First-principles data

TlZnScTe3 (space group R3m) / r2SCAN+rVV10 / formation energy: -0.87 eV/atom
Tl2O (space group R-3m) / DFT (r2SCAN) / density: 9.83 g/cm³ / energy above competing phases: -97 meV/atom / cohesive energy: 3.00 eV/atom [observed: density = 10.36 g/cm³ (rhombohedral), cohesive energy = 2.69 eV per atom (heats of formation)]
indium manganite (MnInO₃) (space group Pnma) / DFT (PBE) / volume: 11.1 Å³/atom
AuPS₄ (space group P-1) / DFT (PBE) / formation energy: -0.19 eV/atom
CrVMoO₆ (space group P4₂nm) / DFT (r2SCAN) (remark: the magnetic order is undecided) / magnetic moment: 0.56 μB/atom
NaAl₂I₇ (space group Fdd2) / DFT (PBE) / formation energy: -0.82 eV/atom
Ti3MoC2Se2 (space group P63mc), no spin / DFT (PBE) / volume: 13.6 Å³/atom
Tl2HfS3 (space group C2/m) / DFT (r2SCAN) / theoretical least direct gap: 1.45 eV